- GaTaSe4 in P2/m: PBE DOS near EF (about ±0.2 eV) 0.292 states/eV per atom
- Hf3BC2 in I4/mmm, under an applied pressure of 8 GPa: rev-vdW-DF2 DOS near EF (about ±0.2 eV) 0.264 states/eV per atom
- CdSnSe2Te in R3m, on the lattice of PbSnSe2Te: LDA DOS near EF (about ±0.2 eV) 0.508 states/eV per atom
- SrCdSi3 in I4mm: PBE+D3 DOS near EF (about ±0.2 eV) 0.302 states/eV per atom
- ScVAs2 in R-3m, -0.8% (0001) biaxial strain: PBEsol DOS near EF (about ±0.2 eV) 0.982 states/eV per atom, average electron speed at the Fermi level 2.037 10⁵ m/s, spin polarization near the Fermi level 70.28 %, largest on-site spin moment 1.504 μ_B, energy difference ΔE with respect to the unstrained lattice 1.271 meV/atom, half-trace of the in-plane stress tensor (compression negative) -1.253 GPa
- In2GaSb3 in P3m1: PBE (remark: doubtful) DOS near EF (about ±0.2 eV) 0.035 states/eV per atom
- MoVS4 in P-6m2, (0001) plane strained biaxially by +1%, remaining dimensions unchanged: PBE+D3(BJ) DOS near EF (about ±0.2 eV) 0.293 states/eV per atom, spin polarization near the Fermi level -44.68 %, largest on-site spin moment 0.708 μ_B
- 1T-TiTe2 in P-3m1: LDA DOS near EF (about ±0.2 eV) 0.466 states/eV per atom, average electron speed at the Fermi level 4.662 10⁵ m/s